DFT results

LDA+U predicts that the (100) surface of Sr₂ZrTiO₆ (I4/m, tetragonal) (8.4 Å slab) (remark: doubtful: it includes the strain energy of another functional's geometry) has a surface energy of 1.5 J/m2. PET-MAD-S 1.6 (machine-learned potential) predicts that the (010) surface of Rb2NiTe2 (Immm) (8.2 Å film) has a surface energy of 0.4 J/m2. PET-OMat-S (machine-learned potential) gives the (112̄0) surface of ordered Cd₀.₅Zn₀.₅Se (R3m, rhombohedral) (8.3 Å slab) a surface energy of 0.2 J/m2. PET-OMat-S (machine-learned potential) predicts that the (111) surface of W₃Ag (Pm3̄m, cubic) (6.9 Å slab) has a surface energy of 2.3 J/m2.